YAu₆Si₂ (space group P4/mmm), (102) face; r2SCAN meta-GGA; work function 4.57 eV
Zr6C5 (space group C2/m), (10-1) surface; r2SCAN meta-GGA; work function 3.40 eV
LaMg₂Ga₄ (space group Immm), (001) face; r2SCAN meta-GGA; work function 3.81 eV
omega-IrCu₂Al₇, (101) face; r2SCAN meta-GGA; work function 4.03 eV
Nb4Pd5 (space group I4/mmm), (301) surface; r2SCAN meta-GGA; work function 4.66 eV
ZnAl₃ (space group Pm3̄m), (210) face; r2SCAN meta-GGA; work function 4.28 eV
Fe₅Co (space group Cmmm), (010) face; r2SCAN meta-GGA; work function 4.87 eV
NaIn₂Ga (space group P4/mmm), (102) face; r2SCAN+rVV10; work function 3.39 eV
NbVB3 (space group Cmcm), (111) surface; r2SCAN meta-GGA; work function 4.46 eV
W₂Si (space group Fddd), (012) face; r2SCAN+rVV10; work function 4.60 eV
Y₃BC₃ (space group P4/mmm), (110) face; r2SCAN meta-GGA; work function 3.11 eV
SmPtGa (space group Pnma), (100) face; r2SCAN meta-GGA; work function 2.61 eV